Interstitial rhodium (Rh_i) in α-Al2O3 (R-3c) (charge 0, spin 1/2, about C1 symmetry, nucleus: Al with 5 O at 1.78 to 2.20 Å and 1 Rh at 2.16 Å, 2.16 Å from the atom with the most spin) was studied in HSE06, where its ²⁷Al quadrupolar coupling constant equals -16.0 MHz, its quadrupolar asymmetry parameter ηQ equals 0.10, its site spin magnetisation (Voronoi-cell integration) equals -0.021 electrons, its spin-up minus spin-down s occupation in the atom's PAW sphere equals -0.007 electrons, its p-projected spin magnetization within the atom's PAW sphere equals -0.007 electrons and its Nd↑ − Nd↓ in the atom's PAW sphere equals -0.002 electrons.

Vanadium incorporated on the aluminum sublattice in wurtzite AlN (charge +1, spin 1/2, about Cs symmetry, nucleus: Al with 4 N at 1.87 to 1.93 Å, 3.07 Å from the atom with the most spin, mean of 2 alike) was studied in DD-PBE0 on HSE06 geometries (remark: sensitive to the k-mesh), where its ²⁷Al quadrupolar coupling constant equals 5.96 MHz and its site spin magnetisation (Voronoi-cell integration) equals 0.004 electrons.